First-principles data

Within r²SCAN+rVV10, Ruddlesden-Popper Sr4Ti3O10 ((001) film clamped to the lattice of SrRuO3, space group I4/mmm, the ideal Ruddlesden-Popper cell's axes a ≤ b) (remark: this method missed its lab check; functionals disagree on whether it's polar; r2SCAN+rVV10 missed a lab check of how strain shifts anatase's soft mode) is found to have an a-axis soft-mode contribution normalized to the a-axis ionic dielectric constant of 0.89 and a fractional soft-mode contribution to ε_ion along b of 0.89.